DFT results

## Ge₄Pb in I-4m2, (001)-plane biaxial strain: +1.2%
SevenNet-l3i5 (machine-learned potential) results
E_strain: 1.525 meV atom⁻¹
average in-plane normal stress (+ tensile, − compressive): 0.737 GPa

## InSScSi in P3m1
vdW-DF-cx results
atomic volume: 24.3 Å3/atom